HSE06 gives RbAuS3 (C2/c, #15) a calculated lowest direct bandgap of 2.95 eV, a calculated Eg (with SOC) of 2.77 eV and a calculated lowest direct bandgap including spin-orbit interaction of 2.91 eV. HSE06 gives Rb2Li2TiSe4 (P42/mcm, #132) a calculated lowest direct bandgap of 2.73 eV and a calculated Eg (with SOC) of 2.69 eV. HSE06 predicts that ScPuF6 (Fm-3m, #225) has a calculated lowest direct bandgap of 4.00 eV. HSE06 gives Ba2PaIrS6 (Fm-3m, #225) a calculated lowest direct bandgap of 2.31 eV, a calculated Eg (with SOC) of 2.07 eV and a calculated lowest direct bandgap including spin-orbit interaction of 2.21 eV.